Computed values

[HSE06] Cu2LiKBr4 (I222), uniaxial strain ∥ [010]: +1%, transverse dimensions constant: calculated VBM–CBM gap = 3.5 eV
[HSE06] Sr2Zn4GaSnGe2 (Amm2): calculated VBM–CBM gap = 0.0 eV
[LDA] Sr2AgMg (P4/mmm) (remark: doubtful): Fermi-surface average of vF = 4.005 10⁵ m/s
[LDA] FeAlGe (P4/nmm): lowest zone-centre optic mode frequency (negative when imaginary) = 154.7 cm⁻¹